Simulation summary

compound	space group	method	result
triclinic DyB2O4I	P-1	r2SCAN+rVV10	density 4.88 g/cm3; energy relative to competing phases 75 meV atom⁻¹
triclinic SbAs7	P1	r²SCAN	magnetization M 0.00 μ_B/atom